r²SCAN run on IGZO (InGaZnO4) (space group P2/m), vacancy–vacancy defect pair (Va(O)–Va(O)), cation-ordered structure, O site coordinated by 1 Ga + 3 In (mean distance 2.15 Å) and O site coordinated by 1 Ga + 3 In (mean distance 2.15 Å), total magnetic moment 1 μB for q = +3 and 0 μB for q = +2 (remark: one charge is never the lowest (negative U); this method missed its lab check) finished: transition level above valence band (+3/+2) = 0.60 eV, transition level below conduction band (+3/+2) = 1.19 eV